According to r²SCAN+rVV10 and r²SCAN, Ba4BiPO (I4mm) has a frequency of the most intense IR-active phonon of 242 1/cm, an intensity of the strongest IR band of 1106 km/mol, a total infrared intensity of 3926 km/mol and a largest ωLO among the polar modes of 317 1/cm. At the r²SCAN + spin-orbit coupling level, ordered GeTe0.5Se0.5 (R3m) (remark: The undoped crystal's own electrons and holes change the coefficient by 10 μV/K or more up to 10¹⁸ per cm³ at 300 K, up to 10¹⁹ at 600 K and up to 10²⁰ at 900 K, and the second set's often at heavier doping and lower temperature too. Those values, of which some even have their sign reversed, hang on the gap, and on giving electrons and holes the same relaxation time. r2SCAN usually makes a gap too narrow. HSE06 gives these bands a gap of 0.30 eV) shows an intrinsic conductivity per unit relaxation time (σ/τ) at T = 300 K of 0.17 ×10¹⁸ per Ω m s, an intrinsic conductivity per unit relaxation time (σ/τ) at T = 600 K of 1.9 ×10¹⁸ per Ω m s and an intrinsic conductivity per unit relaxation time (σ/τ) at T = 900 K of 5.3 ×10¹⁸ per Ω m s.